C10H6F6N2O2 (P-1, no. 2) by rVV10 (remark: doubtful) -> electron band mass 2.25 m0
O (C2/m, no. 12), under an applied pressure of 4.5 GPa by TASK -> electron band mass 1.38 m0
BaSrHgP2 (Cmc2_1, no. 36) by GLLB-SC -> electron band mass 0.21 m0
NaTaO3 (Cmmm, no. 65) by HSE06 hybrid DFT -> electron band mass 0.50 m0
ilmenite-type ZnGeO3 (R-3, no. 148) by MS-B86bl -> electron band mass 0.24 m0
Ge6SSe4Te (P3m1, no. 156) by DFT-LDA (remark: doubtful: the gap is so narrow that the bands may be inverted) -> electron band mass 0.29 m0
BaGe3Te4 (Pm, no. 6), +1.5% equibiaxial strain in (100) by DFT-LDA -> electron band mass 0.33 m0
Zn3InGaSe6 (R3, no. 146) by TASK -> electron band mass 0.23 m0
HBr phase III, -2.4% equibiaxial strain in (001) by r2SCAN+D3(BJ) (remark: doubtful) -> electron band mass 0.38 m0
ordered Mg0.5Hg0.5BeTe2 (R3m, no. 160) by HSE06 hybrid DFT (remark: doubtful) -> electron band mass 0.15 m0
AgCd2GaS4 (Pmn21) by r2SCAN meta-GGA -> electron band mass 0.17 m0
Zn2SnSe4 (I-4, no. 82) by OFR2 -> electron band mass 0.14 m0
C10H11NTe (P-1, no. 2), under an applied pressure of 4 GPa by HSE06+D3(BJ) -> electron band mass 2.15 m0
ordered Mg0.5Cd0.25Zn0.25Te (C2, no. 5) by PBEsol+D3 -> electron band mass 0.13 m0
Ca3HfMn2O9 (P-3m1) by TASK (remark: doubtful) -> electron band mass 0.67 m0
MgZn3Hg2S6 (P1, no. 1) by r2SCAN meta-GGA -> electron band mass 0.18 m0
Ag2ZnSiSSe3 (Cc, no. 9) by r2SCAN meta-GGA -> electron band mass 0.15 m0
AgAlO2 (P63/mmc), +4.5% shear strain between [0001] and [11-20] by DFT (PBEsol) -> electron band mass 0.49 m0
C8H10N2 (P21/c), at 6 GPa by rVV10 (remark: doubtful: the cell isn't fully relaxed) -> electron band mass 1.37 m0
Li7NbO6 (R3, no. 146), -1% equibiaxial strain in (11-20) by r2SCAN meta-GGA (remark: doubtful) -> electron band mass 2.87 m0
Ba3SSe2 (P-3m1) by DFT (PBEsol) -> electron band mass 0.41 m0
Mg2As2O7 (P-1, no. 2) by DFT (PBEsol) -> electron band mass 0.41 m0
Ba3HfGeO7 (I4mm, no. 107) by vdW-DF-cx -> electron band mass 0.60 m0
Cu3AgNb4O12 (P1, no. 1), under an applied pressure of 5 GPa by r2SCAN meta-GGA -> electron band mass 0.99 m0